Formula	System	Functional	Remark	Areal Bader charge density of the Cl [e/nm²]
Rh2Si-terminated MnP-type RhSi(101) / 7.7 Cl atoms per nm² / Rh2Si-terminated MnP-type RhSi(101) junction	layers from bottom to top, close-packed rows in parallel, the two leads related by a twin	r²SCAN	an idealized interface	-4.7
fcc-Rh(001)/Cl/fcc-Rh(001) with an interfacial Cl areal density of 6.9 nm⁻²	bottom-to-top order, close-packed directions parallel	r²SCAN	an idealized interface	-3.0
the CsCl-type NiAl(110) / 6.9 Cl atoms per nm² / CsCl-type NiAl(110) junction	listed from the bottom up, close-packed rows parallel	r²SCAN	an idealized interface	-5.2
C54 TiSi$_2$(001)/TiSi$_2$(001) interface with 6.8 Cl atoms/nm²	bottom → top, 0° between close-packed rows, axes a < b < c	r²SCAN	an idealized interface; a lower structure may exist	-4.7